{"formula": "trigonal LaZn₂P₂", "sg": "P-3m1", "xc": "r²SCAN", "electrons per atom (filled shells, La 5d)": 2.3, "band centre from the Fermi level (filled shells, La 5d) [eV]": -3.48, "electrons per atom (filled shells, La 4f)": 0.2, "band centre from the Fermi level (filled shells, La 4f) [eV]": -2.58, "electrons per atom (filled shells, Zn 3d)": 10, "band centre from the Fermi level (filled shells, Zn 3d) [eV]": -8.29}
{"formula": "orthorhombic La₄RuSn₃", "sg": "Pmm2", "xc": "r²SCAN", "electrons per atom (filled shells, La 5d)": 2.1, "band centre from the Fermi level (filled shells, La 5d) [eV]": -1.75, "electrons per atom (filled shells, La 4f)": 0.2, "band centre from the Fermi level (filled shells, La 4f) [eV]": -1.51, "electrons per atom (filled shells, Ru 4d)": 7.4, "band centre from the Fermi level (filled shells, Ru 4d) [eV]": -2.02}
{"formula": "cubic NpS (neptunium monosulfide)", "sg": "Fm-3m", "xc": "r²SCAN", "electrons per atom (filled shells, Np 6d)": 2.3, "electrons per atom (filled shells, Np 5f)": 4.2, "band centre from the Fermi level (filled shells, Np 5f) [eV]": -1.22, "electrons per atom (filled shells, S 3p)": 4.3, "band centre from the Fermi level (filled shells, S 3p) [eV]": -5.05}
{"formula": "orthorhombic Y₂Ni₅Zn₅", "sg": "Pmmm", "xc": "r²SCAN", "electrons per atom (filled shells, Y 4d)": 2.4, "band centre from the Fermi level (filled shells, Y 4d) [eV]": -2.52, "electrons per atom (filled shells, Ni 3d)": 9.0, "band centre from the Fermi level (filled shells, Ni 3d) [eV]": -1.76, "electrons per atom (filled shells, Zn 3d)": 10, "band centre from the Fermi level (filled shells, Zn 3d) [eV]": -7.49}
{"formula": "La2Zn2Al", "sg": "C2/m", "xc": "r²SCAN", "electrons per atom (filled shells, Al 3p)": 2.6, "band centre from the Fermi level (filled shells, Al 3p) [eV]": -1.90}
{"formula": "tetragonal CaTi₄Ir₅", "sg": "P4/mmm", "xc": "r²SCAN", "electrons per atom (filled shells, Ti 3d)": 2.8, "band centre from the Fermi level (filled shells, Ti 3d) [eV]": -3.24, "electrons per atom (filled shells, Ir 5d)": 8.0, "band centre from the Fermi level (filled shells, Ir 5d) [eV]": -3.57}
{"formula": "orthorhombic Pt₂SnBi", "sg": "Pmmn", "xc": "r²SCAN", "electrons per atom (filled shells, Bi 6s)": 1.9, "band centre from the Fermi level (filled shells, Bi 6s) [eV]": -11.11, "electrons per atom (filled shells, Bi 6p)": 3.1, "band centre from the Fermi level (filled shells, Bi 6p) [eV]": -3.66}
{"formula": "orthorhombic Sr₂AgIn₂", "sg": "Amm2", "xc": "r²SCAN", "electrons per atom (filled shells, Ag 4d)": 9.9, "band centre from the Fermi level (filled shells, Ag 4d) [eV]": -4.94, "electrons per atom (filled shells, In 5s)": 1.5, "band centre from the Fermi level (filled shells, In 5s) [eV]": -5.26, "electrons per atom (filled shells, In 5p)": 2.8, "band centre from the Fermi level (filled shells, In 5p) [eV]": -1.46}
{"formula": "CmRhIr", "sg": "Imma", "xc": "r²SCAN", "electrons per atom (filled shells, Cm 6d)": 2.2, "band centre from the Fermi level (filled shells, Cm 6d) [eV]": -2.97, "electrons per atom (filled shells, Cm 5f)": 7.1, "band centre from the Fermi level (filled shells, Cm 5f) [eV]": -3.21, "electrons per atom (filled shells, Rh 4d)": 8.2, "band centre from the Fermi level (filled shells, Rh 4d) [eV]": -2.59}
{"formula": "hexagonal InTe (indium monotelluride)", "sg": "P6₃/mmc", "xc": "r2SCAN+rVV10", "electrons per atom (filled shells, In 5s)": 1.2, "band centre from the valence band top (filled shells, In 5s) [eV]": -5.93, "electrons per atom (filled shells, In 5p)": 1.8, "electrons per atom (filled shells, Te 5s)": 1.7, "band centre from the valence band top (filled shells, Te 5s) [eV]": -11.27, "electrons per atom (filled shells, Te 5p)": 4.3}
{"formula": "orthorhombic HfTiGe₄", "sg": "Amm2", "xc": "r²SCAN", "electrons per atom (filled shells, Ge 4p)": 2.8, "band centre from the Fermi level (filled shells, Ge 4p) [eV]": -4.21}
{"formula": "AgInCr2O8·2H2O", "sg": "P-1", "xc": "r²SCAN", "electrons per atom (filled shells, Cr 3d)": 3.9, "band centre from the valence band top (filled shells, Cr 3d) [eV]": -4.70, "electrons per atom (filled shells, O 2p)": 4.8, "band centre from the valence band top (filled shells, O 2p) [eV]": -3.49, "electrons per atom (filled shells, H 1s)": 0.3, "band centre from the valence band top (filled shells, H 1s) [eV]": -8.35}
{"formula": "monoclinic C₁₁H₁₆Cl₂N₂OPd", "sg": "C2", "xc": "r2SCAN+rVV10", "electrons per atom (filled shells, N 2p)": 3.6, "band centre from the valence band top (filled shells, N 2p) [eV]": -5.73, "electrons per atom (filled shells, H 1s)": 0.7, "band centre from the valence band top (filled shells, H 1s) [eV]": -5.38, "electrons per atom (filled shells, Pd 4d)": 8.7, "band centre from the valence band top (filled shells, Pd 4d) [eV]": -1.63}
{"formula": "trigonal Ti₄In₂BN", "sg": "P-3m1", "xc": "r²SCAN", "electrons per atom (filled shells, B 2p)": 2.7, "band centre from the Fermi level (filled shells, B 2p) [eV]": -1.94, "electrons per atom (filled shells, N 2p)": 4.1, "band centre from the Fermi level (filled shells, N 2p) [eV]": -5.54}
{"formula": "monoclinic ScNiGa", "sg": "C2/m", "xc": "r²SCAN", "electrons per atom (filled shells, Ga 4p)": 2.6, "band centre from the Fermi level (filled shells, Ga 4p) [eV]": -2.94}
{"formula": "K3Zn2HF6", "sg": "I4/mmm", "xc": "r²SCAN", "electrons per atom (filled shells, K 3p)": 6.0, "band centre from the valence band top (filled shells, K 3p) [eV]": -11.81, "electrons per atom (filled shells, Zn 3d)": 10, "band centre from the valence band top (filled shells, Zn 3d) [eV]": -4.44, "electrons per atom (filled shells, H 1s)": 1.6, "band centre from the valence band top (filled shells, H 1s) [eV]": -2.46}